{"formula": "orthorhombic gadolinium tungstate", "sg": "Pbcn", "case": "155Gd Mössbauer resonance", "xc": "r²SCAN", "Gd isomer shift relative to the SmPd₃ source [mm/s]": 0.54, "electric quadrupole interaction parameter eQV_zz for gadolinium [mm/s]": 1.90, "zz component of the Gd electric-field-gradient tensor in its principal axis system [×10²¹ V/m²]": 4.31, "η of the EFG at Gd": 0.28}
{"formula": "monoclinic CuZn₂WO₆", "sg": "P2₁/c", "xc": "HSE", "computed energy gap [eV]": 3.4}
{"formula": "cubic Y₃ZrO", "sg": "Pm3̄m", "xc": "r²SCAN", "density of states at the Fermi energy [per eV per atom]": 0.73}
{"formula": "RbScPo2", "sg": "R-3m", "xc": "r2SCAN+rVV10", "average electron effective mass [m_e]": 0.71}
{"formula": "tetragonal CaScMo₂O₈", "sg": "I4̄", "xc": "r2SCAN+U", "electron effective mass for density of states calculations [m_e]": 7.4, "electron effective density of states (Nc) at 300 K [cm^-3]": 5e+20, "spacing of the two lowest conduction bands in the spin channel of the CBM [eV]": 0.03, "hole DOS mass mdh [m_e]": 22, "effective density of states in the valence band at 300 K [cm^-3]": 2.7e+21, "ΔE to next VB (same spin) [eV]": 1.96}
{"formula": "cubic CoSbSe", "sg": "P2₁3", "experiment": "CoSbSe (marcasite type, Pnnm): density 7.68 g/cm³ (298 K, X-ray density)", "xc": "r²SCAN", "energy above the hull (EAH) [meV/atom]": 26, "energy of cohesion [eV per atom]": 3.54, "ρ [g/cc]": 7.96, "SOC-corrected formation energy [eV per atom]": -0.272}
{"formula": "HgBiAs", "sg": "P3m1", "xc": "r2SCAN+rVV10", "atomic volume [Å³ per atom]": 27}
{"formula": "tetragonal Y₂Ni₄Ge₃P", "sg": "P4mm", "xc": "r²SCAN", "atomic volume [Å³ per atom]": 15}
{"formula": "AgAu2", "sg": "I41/amd", "xc": "r²SCAN", "average Ag Bader charge [e]": 0.26, "average Au Bader charge [e]": -0.13}
{"formula": "rhombohedral Co₂Ni₃", "sg": "R3̄m", "xc": "r²SCAN", "stiffness coefficient c11 [GPa]": 416, "stiffness coefficient c12 [GPa]": 155, "stiffness coefficient c13 [GPa]": 111, "stiffness coefficient c33 [GPa]": 420, "stiffness coefficient c44 [GPa]": 78.6, "stiffness coefficient c14 [GPa]": -40.5}
{"formula": "MgCoF5", "sg": "P21/c", "xc": "r2SCAN+U", "site-averaged Co spin moment (incl. induced contributions) [μB]": 4}
{"formula": "YHf3Rh4", "sg": "R-3m", "xc": "r²SCAN", "ΔEf [eV per atom]": -0.9}
{"formula": "tetragonal IrPtZn₂", "sg": "P4/mmm", "xc": "r²SCAN", "Im ε_inter at ħω = 3 eV": 9.7, "Im ε_inter at ħω = 5 eV": 6.2}
{"formula": "orthorhombic Ra₃PbS₄", "sg": "Pmmm", "xc": "r2SCAN+rVV10 shifted to the HSE06 gap", "computed absorption threshold measured from the band-gap energy [eV]": 0.03, "threshold energy for direct absorption of 10 per micrometer [eV]": 2.92, "direct-transition absorption coefficient α(589 nm) [per μm]": 0.00, "limiting efficiency of a 0.5-micrometre-thick solar cell based on the direct absorption spectrum [%]": 7.7}
{"formula": "trigonal CsAc(SeO₄)₂", "sg": "P3̄", "xc": "r²SCAN", "zz component of the Cs electric-field-gradient tensor in its principal axis system [×10²¹ V/m²]": 5.76, "η of the EFG at Cs": 0.00, "size of the Cs NMR quadrupolar coupling CQ [MHz]": 0.478, "frequency of the uppermost Cs NQR line [MHz]": 0.102, "zz component of the Ac electric-field-gradient tensor in its principal axis system [×10²¹ V/m²]": -23.0, "η of the EFG at Ac": 0.00}
{"formula": "tetragonal Pd₁₂ZnBi₃", "sg": "P4/mmm", "xc": "r²SCAN", "reflectivity at 450 nm [%]": 65, "reflectivity at 550 nm [%]": 67, "reflectivity at 633 nm [%]": 65, "reflectivity at 650 nm [%]": 64}